Calculated properties

Calculations on BaGeAs2 in #122 with r2SCAN+rVV10, harmonic yield a softest optical mode frequency at the Γ point (r2SCAN, negative for an unstable mode) of 62 cm^-1, a highest optical phonon frequency at the Gamma point calculated with r2SCAN without LO/TO splitting of 268 cm^-1, a r2SCAN minimum phonon frequency ω_min over cell-doubling modes (< 0 if imaginary) of 12 cm^-1, a frequency of the leading phonon instability in r²SCAN (negative, 0 if no mode is unstable) of 0 cm^-1, a r²SCAN maximum phonon frequency ω_max of 284 cm^-1 and a mode-averaged phonon frequency ω_avg from the r2SCAN meta-GGA of 136 cm^-1.
With r2SCAN, harmonic, we obtain for BaSnIr2O6 in #12 a softest optical mode frequency at the Γ point (r2SCAN, negative for an unstable mode) of 49 cm^-1, a highest optical phonon frequency at the Gamma point calculated with r2SCAN without LO/TO splitting of 561 cm^-1, a r2SCAN minimum phonon frequency ω_min over cell-doubling modes (< 0 if imaginary) of 26 cm^-1, a frequency of the leading phonon instability in r²SCAN (negative, 0 if no mode is unstable) of 0 cm^-1, a r²SCAN maximum phonon frequency ω_max of 601 cm^-1 and a mode-averaged phonon frequency ω_avg from the r2SCAN meta-GGA of 351 cm^-1.